HSEsol run on Ge17S4Se36Si3 in P222 finished: computed minimum vertical gap between the valence and conduction bands = 2.10 eV, mass per unit volume = 2.76 g/cm³, E_hull (compound itself excluded from the hull) = 62 meV per atom